With DFT (r2SCAN), we obtain for BaMgAu4Zn2 (R-3m, rhombohedral) a λ at the reflectance dip of 500 nm and a reflectivity at the bottom of the spectral dip of 55 %.

Calculations on Tl2PdF6 (P-3m1) with DFT (r2SCAN) yield a rate of change of the band gap with pressure of -86.8 meV/GPa, a calculated bandgap volume deformation potential αV of 2.74 eV, a calculated direct band gap deformation potential ∂Eg,dir/∂ln V of 2.72 eV and an inverse volume compressibility of 31.6 GPa.

With DFT (r2SCAN), we obtain for Sr2MgIr3Sn4 (P-4m2) a 4d-projected local density of states at the Fermi level per eV per strontium atom of 0.55, a 5d-projected local density of states at the Fermi level per eV per iridium atom of 0.78, a 5s-projected local density of states at the Fermi level per eV per tin atom of 0.035 and a 5p-projected local density of states at the Fermi level per eV per tin atom of 0.53.

With DFT (r2SCAN), we obtain for OsCd2H6 (Fm-3m, cubic) an energy separation between the two highest valence bands of 0.00 eV.

Calculations on Y2AgAuSe4 (P-6m2, hexagonal) with hybrid DFT (HSE06) yield a calculated minimum vertical gap between the valence and conduction bands of 2.37 eV, a calculated E_gap with SO coupling of 2.13 eV and a calculated SOC-corrected minimum direct gap of 2.17 eV.

Calculations on SrIn3Bi2 (C2/m, monoclinic) with r2SCAN+rVV10 yield a product of resistivity and electron mean free path along the least favourable axis of 52.2 ×10⁻¹⁶ Ω m².

Calculations on Nb4CoGa (P4/mcc) with DFT (r2SCAN) yield a number of 4p electrons per gallium atom in filled states of 2.4 and a Ga 4p-band center vs. EF (occupied states) of -2.84 eV.

With r2SCAN+rVV10, we obtain for Rb2Ag2ThTe4 (C2/m) a ⟨q_Bader⟩(Rb) of 0.79 e, a ⟨q_Bader⟩(Ag) of 0.09 e, a ⟨q_Bader⟩(Th) of 2.05 e and a ⟨q_Bader⟩(Te) of -0.95 e.